DFT results

formula & case & method & remark & mean abs(C_Q) of ¹⁷O bonded to 2 In and 1 Zn (6 sites) [MHz] \\
\hline
amorphous In-Ga-Zn oxide (In:Ga:Zn = 4:2:3) & hydroxyl's O at interstitial H (charge -1; with two electrons trapped on metals) & HSE06 on r2SCAN geometries & such values missed their lab check; a learned potential made the glass; most sites may ionize in a larger cell; some sites include a lasting rearrangement of the glass; most sites are probably less stable than at charge +1 & 5.30 \\